bare (100) face of TiN, reaction MoO2Cl2 → MoO2Cl* + Cl* at a full inhibitor layer of pivalic acid (bound by tBuCOOH → C5H9O2* + ½ H2; 3.9 per nm²), 1.78 nm² supercell by r2SCAN+rVV10 (remark: its electronic state is in doubt; the reference layer relaxed to a lower form) -> reacting Mo-Cl distance at the transition state 3.02 Å, reacting Cl-Ti distance at the transition state 2.66 Å
amorphous Ta2O5 with 4.7 OH/nm², reaction HfCl4 → HfCl3* + Cl*, 1.27 nm² supercell by r2SCAN+rVV10 (remark: not checked against measurements; one patch of a glass that a learned potential made; the slab has a lower form) -> ΔEr for forming the adsorbed products from the non-interacting reactants -2.20 eV
gas-phase reaction InMe2(dmp) + HF → InMe2F + NMe2Pr, dmp: 3-dimethylaminopropyl by transition-state theory on r2SCAN-D4//PBE0-D3(BJ) (remark: not checked against measurements; the barrier from the reactants' complex may be much higher) -> log10 of the effective first-order rate constant in s⁻¹ for 100 Pa of coreactant at 200 °C 2.2, log10 of the effective first-order rate constant in s⁻¹ for 100 Pa of coreactant at 300 °C 2.3, log10 of the effective first-order rate constant in s⁻¹ for 100 Pa of coreactant at 400 °C 2.4
an O vacancy near the interface of SiO2 on 4H-SiC(11-20), 4.7 Å into the amorphous SiO2 from interface 2, at a site bonded to 2 Si by TASK (remark: one site in one model; a metastable level in HSE06; not converged with the cell's size; the same calculation in HSE06 missed its lab check) -> E(+2/+1) − EV in terms of the 4H-SiC valence band edge 1.41 eV
Si(100)-(2×1):H with H–Si–Si–H dimers, Cl atom (in Cl2HSi; bonded to Si; one of 2 alike) of the adsorbed product of the step Si-H* + SiHCl3 → Si-SiHCl2* + HCl, adsorption density 0.85 nm⁻² by PBEsol ΔSCF on r2SCAN+rVV10 geometries (remark: its lab check passed, but had no case like this; the product may have lower forms) -> binding energy Eb of the chlorine 2p3/2 level with respect to the vacuum level of the surface without adsorbates (calibrated to one measured line) 204.40 eV
clean copper (111) surface, reaction RuO4 → RuO3* + O* at a full inhibitor layer of benzenethiol (bound by PhSH → C6H5S* + ½ H2; 5.4 per nm²), surface cell area 1.48 nm², p = 10 Pa by transition-state theory on r2SCAN+rVV10 (remark: not checked against measurements; from a constrained structure, not a true saddle; the adsorbed precursor is ionized, so this holds only at about one per cell; the top may be a constrained point on the way into the layer; with estimated vibrations) -> log10 A (s⁻¹), reaction from the adsorbed state, 250 °C 12.1, log10 of the first-order rate constant for reaction of the adsorbed species, in s⁻¹, at 250 °C -22.4
TaN (tantalum nitride) in P-6m2, no. 187, (10-10) slab, isostructural with WC, relaxed (1×1) slab 17.8 Å thick, cleaved at a 1.70 Å layer spacing, the two surfaces terminated by N and Ta respectively by r²SCAN -> work function Φ (on the side cut with N outermost) 5.5 eV, work function Φ (on the side cut with Ta outermost) 3.8 eV
amorphous InGaZnO4 of low density (5.53 g/cm³), metal with a share of the trapped electrons at interstitial H (charge -1; with two electrons trapped on metals) by r2SCAN ΔSCF (remark: not checked against measurements; a learned potential made the glass; some sites may ionize in a larger cell; some sites aren't minima in HSE06; most sites include a lasting rearrangement of the glass; most sites are probably less stable than at charge +1) -> 1-sigma scatter of the In 3d core-electron binding energy shift (ΔCEBE) across 38 sites where the atom concerned is indium 0.27 eV
amorphous InGaZnO_x (In/Ga/Zn molar ratio 1/3/6), Zn atom (bonded to 3 O; 2.50 Å from the defect) at interstitial H (charge -1; as a hydroxyl; nearest metals Zn at 2.5 Å, Zn at 2.5 Å, Zn at 2.6 Å, Zn at 2.8 Å and Zn at 3.0 Å) by LAK on r2SCAN geometries (remark: such values missed their lab check; a learned potential made the glass; it may ionize in a larger cell; metals trap two of the electrons, and in HSE06 such forms are almost never as stable as charge +1) -> ⁶⁷Zn NQCC (C_Q) 18.6 MHz
self-adatom on Ir(211) precovered with 5.5 F atoms nm⁻², surface cell area 1.09 nm² by r2SCAN+rVV10//rev-vdW-DF2 (remark: the same calculation in rev-vdW-DF2 missed its lab check on clean surfaces; an adsorbed state may be short-lived) -> formation energy relative to Ir(s) 0.84 eV, ΔE_ads relative to the clean surface (positive = weaker adsorption) 0.33 eV
clean α-Al2O3(0001), intact adsorbed BF3, adsorption density 0.73 nm⁻² by r2SCAN on r2SCAN+rVV10 geometries (remark: partly dissociated, with a bond stretched by over 18%) -> ΔE_vac (adsorbate-covered minus adsorbate-free surface) 0.49 eV
pair of neutral Ge and Rh atoms in vacuum, lowest-lying state found, classical elastic scattering, repulsive part of the interaction, vs. relative kinetic energy by scalar-relativistic r2SCAN (remark: not checked against measurements) -> MTCS at 100 eV 4.30 Å², MTCS at 300 eV 2.78 Å², MTCS at 1000 eV 1.51 Å², MTCS at 3000 eV 0.810 Å²
Hf0.5Zr0.5O2:Sc (Pca2₁, 6.25% cation-site substitution, 1.56% of O sites vacant for charge balance), -3% biaxially strained (001) film, disorder represented by a single Hf15Zr15Sc2O63 SQS, concerted polarization flip, polar and spacer layers exchanging roles by r²SCAN (remark: the same calculation in r2SCAN+rVV10 missed its lab check; real films switch at far lower fields) -> homogeneous-switching coercive field from the path's steepest slope, forward 11.7 MV/cm, intrinsic coercive field from the maximum slope of the switching path, backward 11.5 MV/cm
amorphous In-Ga-Zn oxide (In:Ga:Zn = 3:1:2), In atom (neighbours O at 2.08, 2.10, 2.12, 2.18 and 2.19 Å; nearest metal Zn at 3.04 Å), defect-free, quenched sample 6 by LAK ΔSCF on r2SCAN geometries (remark: not checked against measurements; a learned potential made the glass) -> core-electron binding energy shift ΔCEBE of In 3d from the In mean in the defect-free film -0.17 eV
amorphous In_4Ga_1Sn_1O_x by r²SCAN (remark: a learned potential made the glass; not checked against measurements) -> fraction of O atoms with coordination number 2 1 %, fraction of O atoms with coordination number 3 52 %, fraction of O atoms with coordination number 4 46 %, fraction of O atoms with coordination number 5 1 %
SiCH2CHCH2* → CH2CHCH2* + Si* on the (111) face of NiSi2 terminated by Si by RPBE//rev-vdW-DF2 -> activation energy from the adsorbed reactant 0.70 eV
clean molybdenum (110) surface, MoOCl4 adsorbed on a full inhibitor layer of butanal (bound by butanal → C4H7O* + ½ H2; 5.9 per nm²), 1.54 nm² supercell by transition-state theory on rev-vdW-DF2//r2SCAN+rVV10 (remark: not checked against measurements; each molecule is taken to wait as the bound ion; the adsorbed precursor is ionized, so this holds only at about one per cell; with estimated vibrations) -> Arrhenius Ea for molecular desorption at 400 °C 1.52 eV, log10 of the first-order rate constant for molecular desorption in s⁻¹ at 250 °C 1.9, log10 of the first-order rate constant for molecular desorption in s⁻¹ at 400 °C 5.2, log10 of the first-order rate constant for molecular desorption in s⁻¹ at 550 °C 7.3
Ru(0001)-(2×2) with 0.25 ML of O in hcp sites, Al atom (in CH3Al; bonded to C, and to O and 2 Ru of the surface) of reacted AlHMe2 (split into CH4Al (on O and Ru) and CH3 (on Ru)), adsorption density 0.99 nm⁻² by r2SCAN ΔSCF on r2SCAN+rVV10 geometries (remark: not checked against measurements; other products may be lower) -> core-level Al 2p3/2 binding-energy shift (relative to Al bonded to H and 2 C in gaseous AlHMe2, after adding the adsorbate-free surface's work function) -1.53 eV, initial-state part of the Al 2p3/2 shift (relative to Al bonded to H and 2 C in gaseous AlHMe2, after adding the adsorbate-free surface's work function) 1.61 eV, final-state (screening) part of the Al 2p3/2 shift (relative to Al bonded to H and 2 C in gaseous AlHMe2, after adding the adsorbate-free surface's work function) -3.14 eV
amorphous HfO2 with 6.7 OH per nm², reaction O-H* + SiH4 → O-SiH3* + H2, 1.19 nm² cell by optB88-vdW//r2SCAN+rVV10 (remark: not checked against measurements; one patch of a glass that a learned potential made) -> ΔEr for forming the adsorbed products from the non-interacting reactants -0.65 eV, energy of the separated products relative to the separated reactants -0.55 eV, by-product desorption energy 0.10 eV
CO on Si-CH3-terminated α-cristobalite SiO2(101) (4.9 Si-CH3 per nm²), coverage 0.61 per nm², reacted: C2H3O (with CH3 from the surface, on Si) by rev-vdW-DF2//r2SCAN+rVV10 (remark: not checked against measurements; other products may be lower) -> reactive adsorption energy from the gas (negative if exothermic) -0.15 eV
gallium silicate wet-etch step in which aqueous HF2⁻ cleaves the Ga–O bond of the model cluster [Ga(OH)3-OSi(OH)3]⁻, 3 additional explicit H₂O, etchant at 1 mol L⁻¹, path starting with binding of the new group at the metal center by ωB97M-V/C-PCM//B3LYP-D4 (remark: this method missed its lab check; the change with temperature is unreliable; continuum solvation is poor at so high a charge; the metal has fewer neighbors than in many solids, so may react far more easily than its film; the metal may hold too few waters; ωB97M-V's barriers on metals are below measured ones; forms with a further bridge, which can be much lower, were left out) -> per-bond log10 TST rate (rate in s⁻¹) for 1 M etchant at T = 80 °C 6.5
MoF5⁻ + CF3 dissociation channel of gas-phase Mo(CF3)F5⁻ by ωB97M-V//ωB97X-D3(BJ) (remark: not checked against measurements) -> D(0 K) 1.91 eV
SiClF3* → SiF3* + Cl* on the Si-terminated TaSi2(10-12) surface by r2SCAN+rVV10//rev-vdW-DF2 (remark: the same calculation in rev-vdW-DF2 missed its lab check) -> activation energy from the adsorbed reactant 0.56 eV, saddle-point energy with respect to the gaseous reactant 0.25 eV
rock salt AlN with Y on 4.17% of the cation sites, stress-free, one quasi-random Al46Y2N48 cell by PBEsol (remark: not checked against measurements) -> lattice parameter a 4.093 Å